Simulation summary

According to r²SCAN+rVV10, LaMnInTe3 [Cmcm] has a principal EFG component V$_{zz}$ at the La site of 4.00 ×10²¹ V/m², a η of the EFG at La of 0.04, a La quadrupolar coupling magnitude of 19.9 MHz, a highest nuclear quadrupole resonance frequency of lanthanum of 4.27 MHz, a principal EFG component V$_{zz}$ at the Mn site of -1.85 ×10²¹ V/m² and a η of the EFG at Mn of 0.01. According to r²SCAN+rVV10, Pa2O2Cl5 [Cmmm] has a principal EFG component V$_{zz}$ at the O site of 0.86 ×10²¹ V/m², a η of the EFG at O of 0.08, an O quadrupolar coupling magnitude of 0.532 MHz and a highest nuclear quadrupole resonance frequency of oxygen of 0.159 MHz. According to r2SCAN, V$_{2}$PaCsO$_{7}$ [P4/mmm, tetragonal] has a principal EFG component V$_{zz}$ at the Cs site of -0.79 ×10²¹ V/m², a η of the EFG at Cs of 0.00, a Cs quadrupolar coupling magnitude of 0.065 MHz, a highest nuclear quadrupole resonance frequency of cesium of 0.014 MHz, a principal EFG component V$_{zz}$ at the V site of 0.68 ×10²¹ V/m² and a η of the EFG at V of 0.00. At the r²SCAN+U level, FeOF [P21/c] shows a principal EFG component V$_{zz}$ at the F site of -8.12 ×10²¹ V/m² and a η of the EFG at F of 0.30.